Compound & Symmetry & Method & Incompressibility [GPa] \\
\hline
Mn3Pd & Pmm2 & PET-OMat-S (machine-learned potential) & 84 \\
TaRuCoAl & P4mm & GGA-PBEsol & 225 \\
GeSn3 & P-4m2 & GGA-PBE & 40 \\
ordered HfSi0.5Ge0.5O4 & P2/m & GGA-PBEsol & 241 \\
TiMoAl2 & Amm2 & EAM (force field) & 73 \\
PdNi2 & Immm & PET-OMat-S (machine-learned potential) & 186 \\
calcium magnesium nitride & P-3m1 & PET-OMat-S (machine-learned potential) & 100 \\
ordered In0.2Ga0.6Al0.2As & R3m & PET-OMat-S (machine-learned potential) & 58 \\